DFT results

## rhombohedral YAg₃Te₃ (space group R3̄)
r2SCAN+rVV10 results
crystallographic density D_x: 6.94 g/cm3
E_compound − E_competing phases: 12 meV atom⁻¹
E_coh: 3.68 eV atom⁻¹